Calculated properties

formula & space group & system & method & volume per atom [Å³/atom] \\
\hline
Cu$_{6}$Si$_{11}$V$_{12}$ & #15 & treated as non-magnetic & r2SCAN meta-GGA & 12.6 \\
Mg6As & Pm & - & r2SCAN meta-GGA & 22.5 \\
Ga$_{2}$IrO$_{5}$ & #10 & - & r2SCAN meta-GGA & 11.2 \\
Be3In2O4 & Cmm2 & - & r2SCAN meta-GGA & 11.4 \\
CaNiPd6 & Fm-3m & - & r2SCAN meta-GGA & 15.4 \\
Ag$_{4}$Te$_{4}$W & #215 & - & r2SCAN+rVV10 & 28.9 \\
Au$_{2}$NV & #139 & - & r2SCAN meta-GGA & 15.1 \\
Be$_{3}$Cu$_{8}$O$_{16}$Zn & #115 & - & r2SCAN meta-GGA & 9.1 \\